Within r2SCAN+rVV10, MgHgSe$_{2}$ (Pmn2$_{1}$) is found to have a linear strain along a (%) per 1% increase in volume of 0.31, a percent change in lattice parameter b per 1% change in volume of 0.35 and a Δc/c$_{0}$ in percent at a ΔV/V$_{0}$ of 1% of 0.35.

Pd3B (Pnma) was studied in r2SCAN meta-GGA, where its linear strain along a (%) per 1% increase in volume equals 0.30, its percent change in lattice parameter b per 1% change in volume equals 0.47 and its Δc/c$_{0}$ in percent at a ΔV/V$_{0}$ of 1% equals 0.23.

Within r2SCAN+U, Ca2Fe2O5 (Pnma) is found to have a linear strain along a (%) per 1% increase in volume of 0.37, a percent change in lattice parameter b per 1% change in volume of 0.36 and a Δc/c$_{0}$ in percent at a ΔV/V$_{0}$ of 1% of 0.28.

Within r2SCAN meta-GGA, C14 FeBe$_{2}$ (P6$_{3}$/mmc) is found to have a linear strain along a (%) per 1% increase in volume of 0.34 and a Δc/c$_{0}$ in percent at a ΔV/V$_{0}$ of 1% of 0.32.

perovskite BaZrS$_{3}$ was studied in r2SCAN+rVV10, where its linear strain along a (%) per 1% increase in volume equals 0.36, its percent change in lattice parameter b per 1% change in volume equals 0.29 and its Δc/c$_{0}$ in percent at a ΔV/V$_{0}$ of 1% equals 0.35.

Gd6WO12 (R-3) was studied in r2SCAN meta-GGA, where its linear strain along a (%) per 1% increase in volume equals 0.33 and its Δc/c$_{0}$ in percent at a ΔV/V$_{0}$ of 1% equals 0.34.

Within r2SCAN+U, TaMo$_{2}$O$_{6}$ (P4$_{2}$nm) is found to have a linear strain along a (%) per 1% increase in volume of 0.37 and a Δc/c$_{0}$ in percent at a ΔV/V$_{0}$ of 1% of 0.25.

CsErSiS$_{4}$ (P2$_{1}$2$_{1}$2$_{1}$) was studied in r2SCAN+rVV10, where its linear strain along a (%) per 1% increase in volume equals 0.32, its percent change in lattice parameter b per 1% change in volume equals 0.23 and its Δc/c$_{0}$ in percent at a ΔV/V$_{0}$ of 1% equals 0.44.

Within r2SCAN+rVV10, CaMn2Sb2 (P-3m1) is found to have a linear strain along a (%) per 1% increase in volume of 0.32 and a Δc/c$_{0}$ in percent at a ΔV/V$_{0}$ of 1% of 0.37.

Within r2SCAN meta-GGA, rutile GeO$_{2}$ is found to have a linear strain along a (%) per 1% increase in volume of 0.42 and a Δc/c$_{0}$ in percent at a ΔV/V$_{0}$ of 1% of 0.15.

Within r2SCAN+U, Fe$_{2}$TiO$_{5}$ (C2/c) is found to have a linear strain along a (%) per 1% increase in volume of 0.40, a percent change in lattice parameter b per 1% change in volume of 0.29 and a Δc/c$_{0}$ in percent at a ΔV/V$_{0}$ of 1% of 0.37.

Li$_{2}$PtO$_{3}$ (C2/m) was studied in r2SCAN meta-GGA, where its linear strain along a (%) per 1% increase in volume equals 0.26, its percent change in lattice parameter b per 1% change in volume equals 0.26 and its Δc/c$_{0}$ in percent at a ΔV/V$_{0}$ of 1% equals 0.46.

Within r2SCAN meta-GGA, kesterite Ag$_{2}$ZnSiSe$_{4}$ is found to have a linear strain along a (%) per 1% increase in volume of 0.27 and a Δc/c$_{0}$ in percent at a ΔV/V$_{0}$ of 1% of 0.47.

YNiO$_{3}$ (Pnma) was studied in r2SCAN+U (remark: In frozen waves, with the same functional and other k-points, the mode nearest to the one at 270i cm⁻¹ lies at 232i, so that frequency is doubtful; In frozen waves, with the same functional and other k-points, the mode nearest to the one at 244 cm⁻¹ lies at 233, so that frequency is doubtful), where its linear strain along a (%) per 1% increase in volume equals 0.41, its percent change in lattice parameter b per 1% change in volume equals 0.28 and its Δc/c$_{0}$ in percent at a ΔV/V$_{0}$ of 1% equals 0.32.

CuPt-ordered InGaP$_{2}$ (R3m) was studied in r2SCAN meta-GGA, where its linear strain along a (%) per 1% increase in volume equals 0.35 and its Δc/c$_{0}$ in percent at a ΔV/V$_{0}$ of 1% equals 0.30.

orthorhombic Sr$_{2}$Si (Pnma) was studied in r2SCAN meta-GGA, where its linear strain along a (%) per 1% increase in volume equals 0.43, its percent change in lattice parameter b per 1% change in volume equals 0.29 and its Δc/c$_{0}$ in percent at a ΔV/V$_{0}$ of 1% equals 0.28.